First-principles data

Crystal	Symmetry	Case	Theory	Remark	Result
[In(C2H3N3)(OH)(H2O)4]²⁺(aq)	-	octahedral, singlet, ligand bound by 1 ring N, protonated at ring N; ligand, in any protonation state: 1,2,4-triazole	ωB97M-V/SMD//B3LYP-D4 with no outer waters	-	Wiberg bond order from In to the ligand's ring N 0.37; Wiberg bond order from In to hydroxide 0.61; Wiberg bond order from In to water 0.28
gas-phase reaction Si(SiH3)Cl3 → SiCl3 + SiH3	-	-	ωB97M(2)//PBE0-D3(BJ)	-	bond dissociation enthalpy at 298 K 326.7 kJ/mol
atomic B on the Si-terminated tetragonal MoSi2(112) surface	-	1.2 B atoms/nm², most stable site	rev-vdW-DF2	-	largest displacement of a host atom 0.79 Å; strain energy of the host lattice 0.87 eV
clean Si(001)-2×1	-	band of the Si-H stretch of SiH bonded to three Si (one mode per cell) at the reacting site after the step SiHCl3(g) → SiCl3* + H* (at the two atoms of one dimer (bare Si and bare Si)), 2.4 nm² cell	GGA-PBEsol	not checked against measurements; the product may have lower forms	infrared intensity (per cell, field normal to the surface) 5.2 km/mol
gas-phase dissociative ionization e⁻ + InH3(PMe3) → InH3 + PMe3⁺ + 2 e⁻	-	-	r2SCAN-D4//ωB97X-D3(BJ)	not checked against measurements	thermochemical threshold energy at 0 K 8.45 eV
fluorinated ZrO2(-111) (monoclinic, rearranged, with F) + 6.0 adsorbed HF per nm²	-	1.33 nm² cell	HSE06//r2SCAN+rVV10	a rebuilt layer, which a real surface needn't reach	shift of the vacuum level from the unmodified surface (against the potential deep in the slab) -0.36 eV
decomposition of adsorbed CH2C(O)CHCCHC to adsorbed CCHCCHCO and adsorbed CH2 on the Ir(111) surface	-	-	harmonic transition-state theory on rev-vdW-DF2	this method missed its lab check on barriers	log10 of the forward rate constant in s⁻¹ (200 °C) 1.5; log10 of the forward rate constant in s⁻¹ (300 °C) 3.7; log10 of the forward rate constant in s⁻¹ (400 °C) 5.2; log10 of the backward rate constant in s⁻¹ (300 °C, per site at unit coverages) 3.8
the gas-phase dissociation SiMe2Cl → SiMe2 + Cl	-	-	PBE0-D3(BJ)//ωB97X-D3(BJ)	not checked against measurements	bond dissociation energy at 0 K 3.97 eV
an extra Zn atom in organosilicate glass (SiCOH) with one methyl group to each Si	-	charge +2, Fermi level at mid-gap, mean over cells' lowest sites	HSE06 on r2SCAN geometries	not checked against measurements; the glass is a bond-switching model	solution energy (against a free Zn atom) 2.21 eV
gas-phase dissociation SiCl4(PMe3)⁻ → SiCl3(PMe3)⁻ (as loosely held pieces) + Cl	-	-	ωB97M-V//ωB97X-D3(BJ)	not checked against measurements	dissociation energy at 0 K 2.21 eV
pristine RuAl (110) facet	-	surface Al atom (bonded to 6 Ru and 4 Al, and to Cl of the adsorbate; 0.1 Å below the adsorbate-free surface's top heavy atom) beside reacted TaCl5 (split into Cl4Ta (on Al and Ru) and Cl (on Al and Ru)), coverage 1.00 per nm²	PBEsol ΔSCF on r2SCAN+rVV10 geometries	its lab check passed, but had no case like this; its calibration, in a metal, may not carry over; other products may be lower	core-level Al 2p3/2 binding energy (from the Fermi level, calibrated to one measured line) 72.40 eV
amorphous Ga-Zn-O with Ga:Zn = 1:2	-	Zn atom (bonded to 4 O at 1.93 to 2.05 Å), defect-free, quenched sample 1	LAK on r2SCAN geometries	such values missed their lab check; a learned potential made the glass	quadrupole coupling C_Q of ⁶⁷Zn 21.0 MHz
TiN	Fm-3m	Ta on Ti's site	PBEsol on r2SCAN geometries	not checked against measurements	solution energy (against bulk Ta and bulk Ti) 1.51 eV
hexagonal Si3N4	P63/m, #176	β-Si3N4-type structure, in hydrostatic tension	r²SCAN	not checked against measurements	ideal hydrostatic tensile strength (first peak of the true stress) 43.9 GPa; engineering mean linear strain at the peak stress 13 %; ratio of the ideal strength to the triaxial modulus 3B 0.057
prereaction complex for gas-phase formation of RhH(CH3O)Cl(CO)2 from RhCl(CO)2 and CH3OH by oxidative addition (OA)	-	singlet	PBE0-D3(BJ)//ωB97X-D3(BJ)	not checked against measurements	enthalpy at 298 K relative to the separated reactants -113.2 kJ/mol
Ti-substituted HfO2 with the tetragonal P42/nmc structure and an Ti cation fraction of 6.25%	-	clamped to the polar phase's (001) plane at -3% biaxial strain, in its own lowest orientation, one quasi-random Hf30Ti2O64 cell	r²SCAN	the same calculation in r2SCAN+rVV10 missed its lab check; the tetragonal cell is distorted, and is tetragonal only on average	energy relative to the polar Pca21 film 20.6 meV per formula unit
cubic IrAl	Pm-3m, #221	(110) facet	r2SCAN+rVV10//rev-vdW-DF2	not checked against measurements	surface energy 2.31 J/m2
CH3F* → CH3* + F* on C49 TiSi2(021) (Si-terminated, a < c < b setting)	-	-	rev-vdW-DF2	-	C-F distance in the transition state (breaking bond) 1.83 Å; magnitude of the transition state's imaginary frequency (rigid slab) 368 cm-1; net Bader charge on the adsorbate in the transition state -0.40 e; zero-point correction to the forward barrier -0.09 eV
Rh(211): cyclo[CH2CH2CHCHCH2CHCHCH]* → cyclo[CCH2CH2CHCHCH2CHCH]* + H*	-	-	rev-vdW-DF2	-	C-H distance in the transition state (breaking bond) 1.56 Å; magnitude of the transition state's imaginary frequency (rigid slab) 739 cm-1; net Bader charge on the adsorbate in the transition state -0.21 e; zero-point correction to the forward barrier -0.16 eV
H atom in an interstitial position near the boundary between nitrided SiO2 and 4H-SiC polar faces	-	1.5 Å into the amorphous SiO2 from interface 1, the Si face, (0001), of 4H-SiC against nitrided SiO2, bonded to 1 C at charge +2, bonded to 1 C at charge -1, Fermi level at the VBM of 4H-SiC, against H2 molecules	HISS	one site in one model; includes a wider rearrangement of the stack; not checked against measurements	formation energy (charge +2) -2.85 eV; formation energy (charge 0) -1.05 eV; formation energy (charge -1) 2.22 eV
gas-phase dissociation ZnMe(SiH3) → ZnMe + SiH3	-	-	r2SCAN-D4//ωB97X-D3(BJ)	not checked against measurements	bond dissociation energy at 0 K 2.82 eV
hexagonal ZrB2	P6/mmm, #191	AlB2-type structure, in shear on (0001) along [1-100], other stresses relaxed	GGA-PBEsol	the same calculation in r2SCAN missed its lab check; in r2SCAN an instability sets in before the peak	ideal shear strength (first peak of the true stress) 43.9 GPa
tetragonal Al4Ca	I4/mmm, #139	V_Ca center	PBEsol + dilute-defect thermodynamics	not checked against measurements	effective formation energy at low temperature (stoichiometric crystal) 0.52 eV
gas-phase reaction CoCp(CO) + Si(OH)(OSiH3)3 → CoH(OSi(OSiH3)3)Cp(CO)	-	second reactant: a molecular model of a lone silanol; surface modeled: silica	transition-state theory with Eckart tunneling on PBE0-D3(BJ)//ωB97X-D3(BJ)	not checked against measurements; needs a change of spin, so may be far slower	log10 of the rate constant in cm³ molecule⁻¹ s⁻¹ (100 °C, singlet path, high-pressure limit) -30.2; log10 of the rate constant in cm³ molecule⁻¹ s⁻¹ (200 °C, singlet path, high-pressure limit) -27.7; log10 of the rate constant in cm³ molecule⁻¹ s⁻¹ (300 °C, singlet path, high-pressure limit) -26.0; log10 of the rate constant in cm³ molecule⁻¹ s⁻¹ (400 °C, singlet path, high-pressure limit) -24.8